DFT results

According to PBE+D3(BJ), trigonal ordered W0.5Mo0.5S1.5Se0.5 in No. 156 (ε_biax = +3% in the (0001) plane) has a lowest ω_opt(Γ) (< 0 if imaginary) of 27.61 cm^-1.

According to SevenNet-0 (machine-learned potential), In2Sc3Al3N8 in Cm has a lowest ω_opt(Γ) (< 0 if imaginary) of 83.84 cm^-1.

According to MEAM (force field), hexagonal titanium aluminide in No. 187 (pressurized to 8 GPa) has a lowest ω_opt(Γ) (< 0 if imaginary) of 240.5 cm^-1.

According to PET-OMat-S (machine-learned potential), PtRuNi2Si4 in Pm has a lowest ω_opt(Γ) (< 0 if imaginary) of 108.3 cm^-1.